HSE06 with spin–orbit coupling predicts that holes in Zn2SiO4 in I-42d (remark: The holes are so heavy that they may hop rather than move in bands, which the calculation assumes) has a Seebeck coefficient (1e+18 cm⁻³ doping, 900 K) of 891 uV/K, a Seebeck coefficient (1e+19 cm⁻³ doping, 900 K) of 693 uV/K, a Seebeck coefficient (1e+20 cm⁻³ doping, 900 K) of 494 uV/K and a Seebeck coefficient (1e+21 cm⁻³ doping, 900 K) of 296 uV/K. r²SCAN with spin–orbit coupling predicts that holes in kawazulite (Bi2Te2Se) (remark: The undoped crystal's own electrons and holes change the coefficient by 10 μV/K or more up to 10¹⁸ per cm³ at 300 K, up to 10¹⁹ at 600 K and up to 10²⁰ at 900 K, and the second set's often at heavier doping and lower temperature too. Those values, of which some even have their sign reversed, hang on the gap, and on giving electrons and holes the same relaxation time. r2SCAN usually makes a gap too narrow. HSE06 gives these bands a gap of 0.27 eV) has a Seebeck coefficient (1e+18 cm⁻³ doping, 900 K) of -5 uV/K. HSE06 with spin–orbit coupling gives conduction electrons in tsumoite (BiTe) a Seebeck coefficient (1e+18 cm⁻³ doping, 900 K) of -34 uV/K and a Seebeck coefficient (1e+19 cm⁻³ doping, 900 K) of -38 uV/K. r²SCAN with spin–orbit coupling gives holes in Rh2Se3 in Pbcn (remark: The undoped crystal's own electrons and holes change the coefficient by 10 μV/K or more up to 10²⁰ per cm³ at 300 K, up to 10²⁰ at 600 K and up to 10²¹ at 900 K, and the second set's often at heavier doping and lower temperature too. Those values, of which some even have their sign reversed, hang on the overlap, and on giving electrons and holes the same relaxation time. r2SCAN can close a real gap) a Seebeck coefficient (1e+18 cm⁻³ doping, 900 K) of -5 uV/K, a Seebeck coefficient (1e+19 cm⁻³ doping, 900 K) of -3 uV/K and a Seebeck coefficient (1e+20 cm⁻³ doping, 900 K) of 14 uV/K. HSE06 with spin–orbit coupling predicts that holes in SrLuCuS3 in Cmcm has a Seebeck coefficient (1e+18 cm⁻³ doping, 900 K) of 710 uV/K, a Seebeck coefficient (1e+19 cm⁻³ doping, 900 K) of 512 uV/K, a Seebeck coefficient (1e+20 cm⁻³ doping, 900 K) of 317 uV/K and a Seebeck coefficient (1e+21 cm⁻³ doping, 900 K) of 144 uV/K. HSE06 with spin–orbit coupling predicts that holes in gamma-In2Se3 has a Seebeck coefficient (1e+18 cm⁻³ doping, 900 K) of 713 uV/K, a Seebeck coefficient (1e+19 cm⁻³ doping, 900 K) of 515 uV/K, a Seebeck coefficient (1e+20 cm⁻³ doping, 900 K) of 319 uV/K and a Seebeck coefficient (1e+21 cm⁻³ doping, 900 K) of 134 uV/K. r²SCAN with spin–orbit coupling gives holes in Ba3Sr3Sb2N2 in P63/mmc (remark: The undoped crystal's own electrons and holes change the coefficient by 10 μV/K or more up to 10¹⁸ per cm³ at 900 K, and the second set's often at heavier doping and lower temperature too. Those values hang on the gap, and on giving electrons and holes the same relaxation time. r2SCAN usually makes a gap too narrow. HSE06 gives these bands a gap of 1.25 eV) a Seebeck coefficient (1e+21 cm⁻³ doping, 900 K) of 94 uV/K. r²SCAN with spin–orbit coupling predicts that holes in shimazakiite-4O (Ca2B2O5) (remark: The holes are so heavy that they may hop rather than move in bands, which the calculation assumes) has a Seebeck coefficient (1e+18 cm⁻³ doping, 900 K) of 812 uV/K, a Seebeck coefficient (1e+19 cm⁻³ doping, 900 K) of 613 uV/K, a Seebeck coefficient (1e+20 cm⁻³ doping, 900 K) of 415 uV/K and a Seebeck coefficient (1e+21 cm⁻³ doping, 900 K) of 217 uV/K. r²SCAN with spin–orbit coupling predicts that holes in Bi3InTe6 in R3m (remark: The undoped crystal's own electrons and holes change the coefficient by 10 μV/K or more up to 10¹⁹ per cm³ at 300 K, up to 10²⁰ at 600 K and up to 10²⁰ at 900 K, and the second set's often at heavier doping and lower temperature too. Those values, of which some even have their sign reversed, hang on the gap, and on giving electrons and holes the same relaxation time. r2SCAN usually makes a gap too narrow. HSE06 gives these bands a gap of 0.03 eV) has a Seebeck coefficient (1e+18 cm⁻³ doping, 900 K) of -74 uV/K, a Seebeck coefficient (1e+19 cm⁻³ doping, 900 K) of -57 uV/K, a Seebeck coefficient (1e+20 cm⁻³ doping, 900 K) of 95 uV/K and a Seebeck coefficient (1e+21 cm⁻³ doping, 900 K) of 126 uV/K. HSE06 with spin–orbit coupling gives holes in Rb2B12H12 in Fm-3 (remark: The holes are so heavy that they may hop rather than move in bands, which the calculation assumes) a Seebeck coefficient (1e+18 cm⁻³ doping, 900 K) of 1005 uV/K, a Seebeck coefficient (1e+19 cm⁻³ doping, 900 K) of 807 uV/K, a Seebeck coefficient (1e+20 cm⁻³ doping, 900 K) of 608 uV/K and a Seebeck coefficient (1e+21 cm⁻³ doping, 900 K) of 410 uV/K. HSE06 with spin–orbit coupling predicts that holes in CaAu2O4 in I41/a has a Seebeck coefficient (1e+18 cm⁻³ doping, 900 K) of 831 uV/K, a Seebeck coefficient (1e+19 cm⁻³ doping, 900 K) of 632 uV/K, a Seebeck coefficient (1e+20 cm⁻³ doping, 900 K) of 435 uV/K and a Seebeck coefficient (1e+21 cm⁻³ doping, 900 K) of 245 uV/K. r²SCAN with spin–orbit coupling gives conduction electrons in Ca5Ga2Sb6 in Pbam (remark: The undoped crystal's own electrons and holes change the coefficient by 10 μV/K or more up to 10¹⁹ per cm³ at 300 K, up to 10²⁰ at 600 K and up to 10²⁰ at 900 K, and the second set's often at heavier doping and lower temperature too. Those values hang on the gap, and on giving electrons and holes the same relaxation time. r2SCAN usually makes a gap too narrow. HSE06 gives these bands a gap of 0.30 eV) a Seebeck coefficient (1e+21 cm⁻³ doping, 900 K) of -38 uV/K. HSE06 with spin–orbit coupling predicts that electrons in Ba3Ge2N2 in P21/m has a Seebeck coefficient (1e+21 cm⁻³ doping, 900 K) of -9 uV/K. HSE06 with spin–orbit coupling predicts that holes in C4H14F5InN2 in Ibam (remark: The holes are so heavy that they may hop rather than move in bands, which the calculation assumes) has a Seebeck coefficient (1e+18 cm⁻³ doping, 900 K) of 838 uV/K, a Seebeck coefficient (1e+19 cm⁻³ doping, 900 K) of 639 uV/K, a Seebeck coefficient (1e+20 cm⁻³ doping, 900 K) of 441 uV/K and a Seebeck coefficient (1e+21 cm⁻³ doping, 900 K) of 241 uV/K. HSE06 with spin–orbit coupling predicts that conduction electrons in HfGeTe in P4/nmm has a Seebeck coefficient (1e+18 cm⁻³ doping, 900 K) of 4 uV/K, a Seebeck coefficient (1e+19 cm⁻³ doping, 900 K) of 4 uV/K and a Seebeck coefficient (1e+20 cm⁻³ doping, 900 K) of 4 uV/K. HSE06 with spin–orbit coupling predicts that conduction electrons in Ba3BiN in P63/mmc has a Seebeck coefficient (1e+18 cm⁻³ doping, 900 K) of -621 uV/K, a Seebeck coefficient (1e+19 cm⁻³ doping, 900 K) of -456 uV/K, a Seebeck coefficient (1e+20 cm⁻³ doping, 900 K) of -271 uV/K and a Seebeck coefficient (1e+21 cm⁻³ doping, 900 K) of -134 uV/K. HSE06 with spin–orbit coupling gives conduction electrons in Zn2Al2S5 in P21 a Seebeck coefficient (1e+21 cm⁻³ doping, 900 K) of -116 uV/K. HSE06 with spin–orbit coupling gives holes in Ba3Ga2Sb4 in C2/m a Seebeck coefficient (1e+18 cm⁻³ doping, 900 K) of 0 uV/K, a Seebeck coefficient (1e+19 cm⁻³ doping, 900 K) of 1 uV/K and a Seebeck coefficient (1e+20 cm⁻³ doping, 900 K) of 8 uV/K. r²SCAN with spin–orbit coupling predicts that holes in tetradymite Bi2Te2S (remark: The undoped crystal's own electrons and holes change the coefficient by 10 μV/K or more up to 10¹⁸ per cm³ at 300 K, up to 10¹⁹ at 600 K and up to 10²⁰ at 900 K, and the second set's often at heavier doping and lower temperature too. Those values, of which some even have their sign reversed, hang on the gap, and on giving electrons and holes the same relaxation time. r2SCAN usually makes a gap too narrow. HSE06 gives these bands a gap of 0.18 eV) has a Seebeck coefficient (1e+18 cm⁻³ doping, 900 K) of -24 uV/K and a Seebeck coefficient (1e+19 cm⁻³ doping, 900 K) of 46 uV/K. HSE06 with spin–orbit coupling predicts that conduction electrons in Sb2SiTe4 in R-3m has a Seebeck coefficient (1e+19 cm⁻³ doping, 900 K) of -69 uV/K. HSE06 with spin–orbit coupling predicts that holes in CuCd2GaSe4 in I-42m has a Seebeck coefficient (1e+18 cm⁻³ doping, 900 K) of 704 uV/K, a Seebeck coefficient (1e+19 cm⁻³ doping, 900 K) of 508 uV/K, a Seebeck coefficient (1e+20 cm⁻³ doping, 900 K) of 314 uV/K and a Seebeck coefficient (1e+21 cm⁻³ doping, 900 K) of 149 uV/K. r²SCAN with spin–orbit coupling gives holes in WMo2Te4Se2 in P3m1 (remark: The undoped crystal's own electrons and holes change the coefficient by 10 μV/K or more up to 10¹⁹ per cm³ at 600 K and up to 10²⁰ at 900 K, and the second set's often at heavier doping and lower temperature too. Those values, of which some even have their sign reversed, hang on the gap, and on giving electrons and holes the same relaxation time. r2SCAN usually makes a gap too narrow. HSE06 gives these bands a gap of 0.71 eV) a Seebeck coefficient (1e+19 cm⁻³ doping, 900 K) of -15 uV/K. r²SCAN with spin–orbit coupling gives holes in tetradymite-type Bi2TeSe2 (remark: The undoped crystal's own electrons and holes change the coefficient by 10 μV/K or more up to 10¹⁹ per cm³ at 300 K, up to 10²⁰ at 600 K and up to 10²⁰ at 900 K, and the second set's often at heavier doping and lower temperature too. Those values, of which some even have their sign reversed, hang on the gap, and on giving electrons and holes the same relaxation time. r2SCAN usually makes a gap too narrow. HSE06 gives these bands a gap of 0.19 eV) a Seebeck coefficient (1e+18 cm⁻³ doping, 900 K) of -16 uV/K and a Seebeck coefficient (1e+19 cm⁻³ doping, 900 K) of 19 uV/K. HSE06 with spin–orbit coupling predicts that conduction electrons in La2MgSnO6 in R-3 has a Seebeck coefficient (1e+18 cm⁻³ doping, 900 K) of -635 uV/K, a Seebeck coefficient (1e+19 cm⁻³ doping, 900 K) of -439 uV/K, a Seebeck coefficient (1e+20 cm⁻³ doping, 900 K) of -255 uV/K and a Seebeck coefficient (1e+21 cm⁻³ doping, 900 K) of -120 uV/K.